Simulation summary

r²SCAN+rVV10 predicts that a top La atom (originally bonded to 8 Cl) carrying 1 tfac (the surface has 1 Cl fewer; tfac = trifluoroacetylacetonate) on LaCl₃(101̄0) (periodic surface cell, 1.96 nm² in area) has a Bader charge of the La atom of 2.17 e, a sum of the Bader charges of the ligands of -0.70 e, an outward shift of the La atom of 0.02 Å, a shortest lanthanum–surface bond length of 2.90 Å and a residual coordination number of the La atom to the surface of 7.
r2SCAN gives La on Ga's site in luzonite Ga3AlAs4 [P-43m] (an ordered alloy) a Bader charge on La for defect charge state q = 0 of 1.65 e.